## PtFeZr2Sb2 (#122)
MACE-MPA-0 (machine-learned potential) results
bulk elastic modulus: 151 GPa

## RbTlIn2Cl4 (P2/m)
r2SCAN meta-GGA results
bulk elastic modulus: 21 GPa

## Cu6Ba3SiGe2 (#12)
DFT (PBEsol) results
bulk elastic modulus: 61 GPa

## TiCoGe2 (P4/nmm)
DFT (PBEsol) results
bulk elastic modulus: 141 GPa

## V6PdPtGe4 (#6)
PET-OMat-S (machine-learned potential) results
bulk elastic modulus: 161 GPa

## ordered Ti3Te0.5Se0.5 (#200)
r2SCAN meta-GGA results
bulk elastic modulus: 121 GPa

## PbSnSi4Ge6 (#5)
DFT (PBEsol) results
bulk elastic modulus: 68 GPa

## ScHfRuIr (Imm2)
PET-OMat-S (machine-learned potential) results
bulk elastic modulus: 180 GPa

## LuScAg4O8 (I-4)
SevenNet-0 (machine-learned potential) results
bulk elastic modulus: 128 GPa

## Ga8AlInAs2P8 (C2)
MACE-MPA-0 (machine-learned potential) results
bulk elastic modulus: 79 GPa

## GaAl3N2P2 (P3m1)
PET-OMAD-S (machine-learned potential) results
bulk elastic modulus: 111 GPa

## GdPd2GaSi2 (Cmmm)
r2SCAN meta-GGA results
bulk elastic modulus: 134 GPa

## BaCo2F6 (P-31m)
DFT (PBEsol) results
bulk elastic modulus: 67 GPa

## SnGeSi4 (#156)
SevenNet-0 (machine-learned potential) results
bulk elastic modulus: 64 GPa

## Ga4AsP2Bi (#111)
SG4 results
bulk elastic modulus: 66 GPa

## CuPt3Ni2Co4 (#8)
EAM (force field) results
bulk elastic modulus: 196 GPa

## PtTeSe4 (#2)
PET-OMat-S+D3(BJ) (machine-learned potential) results
bulk elastic modulus: 44 GPa

## MoV (#221)
DFT (PBEsol) results
bulk elastic modulus: 244 GPa

## BaSrCoVO6 (F-43m)
SG4 results
bulk elastic modulus: 183 GPa

## Sn3Ni12Sb (#123)
DFT (PBEsol) results
bulk elastic modulus: 192 GPa

## CoTi4Zr (#123)
MACE-MPA-0 (machine-learned potential) results
bulk elastic modulus: 129 GPa

## Mg2SeBr2 (C2/m)
rVV10 results
bulk elastic modulus: 29 GPa

## ZnNi2Mo (#123)
PET-OMat-S (machine-learned potential) results
bulk elastic modulus: 186 GPa

## KHTe (#1)
SevenNet-0 (machine-learned potential) results
remark: doubtful
bulk elastic modulus: 15 GPa